formula	space group	functional	result
NaCrSSe	R3m	PET-OMat-S (machine-learned potential)	lowest zone-center optical phonon frequency (negative if imaginary) 122.6 cm-1
CsCl-type HfRu	-	revPBE	electronic DOS in a window of about ±0.2 eV centered on the Fermi energy 0.231 states/eV per atom; average Fermi velocity 6.659 10⁵ m/s; G<sub>Hill</sub> 97.19 GPa; E<sub>VRH</sub> 249.9 GPa; elastic constant C<sub>11</sub> 370.8 GPa; elastic constant C<sub>12</sub> 106.4 GPa